Computed values

Cu diffusion along the coincidence interface of Ru(0001) with β-Si3N4(0001), matched at 25:3 surface cells, rotated by 30°, Si3N4 strained by 2.6% and 2.6%
functional: RPBE
remark: the same calculation in r2SCAN missed its lab check; an idealized interface
E_seg relative to the most stable bulk Ru site (negative = bound): -0.94 eV

Ti diffusion along the coincidence interface of Ru(0001) with Al-terminated α-Al2O3(0001), matched at 3:1 surface cells, rotated by 30°, Al2O3 strained by -1.6% and -1.6%
functional: RPBE
remark: the same calculation in r2SCAN missed its lab check; an idealized interface; the cell's two interfaces act on each other across the thin layer
E_seg relative to the most stable bulk Ru site (negative = bound): -1.27 eV

boundary diffusion of Ti in hcp Ru along the (11-21)[1-100] symmetric tilt boundary
functional: RPBE
remark: the same calculation in r2SCAN missed its lab check
E_seg relative to the most stable bulk Ru site (negative = bound): -0.39 eV